First-principles data

| Crystal | Space group | Case | Theory | Result |
|---|---|---|---|---|
| Bi2MoO6 | Cmce | at 8 GPa | GGA-PBEsol | longest distance from Mo to its first shell of neighbours 1.904 Å; change in volume -6.587 % |
| dimolybdenum carbide | Pbcn | - | GGA-PBE | longest distance from Mo to its first shell of neighbours 2.126 Å |
| WMoCSi | Pmm2 | +1% biaxial strain in the (100) plane | GGA-PBE | longest distance from Mo to its first shell of neighbours 2.511 Å; strain normal to the (100) plane -0.907 % |
| TaW2MoSe8 | Pmm2 | - | PBE+D3(BJ) | longest distance from Mo to its first shell of neighbours 2.542 Å |
| PtMoS4 | P2/m | at 2 GPa | rev-vdW-DF2 | longest distance from Mo to its first shell of neighbours 2.427 Å; change in volume -4.120 % |
| molybdenum tungsten sulfide (Mo3WS8) | Pmm2 | - | PBE+D3(BJ) | longest distance from Mo to its first shell of neighbours 2.406 Å |
| intermetallic TaW2Mo | P2/m | ε_biax = +2.25% in the (001) plane | GGA-PBEsol | longest distance from Mo to its first shell of neighbours 2.819 Å; strain normal to the (001) plane -1.854 % |
| intermetallic NbMo | Cmmm | ε_biax = +3% in the (100) plane | r²SCAN | longest distance from Mo to its first shell of neighbours 2.844 Å; strain normal to the (100) plane -2.180 % |
| MoCr2Si6 | C222 | +0.5% biaxial strain in the (001) plane | GGA-PBE | longest distance from Mo to its first shell of neighbours 2.609 Å; strain normal to the (001) plane -0.265 % |
| titanium molybdenum nitride (TiMo3N4) | P2/m | ε_biax = -0.8% in the (001) plane | r²SCAN | longest distance from Mo to its first shell of neighbours 2.190 Å; strain normal to the (001) plane 0.405 % |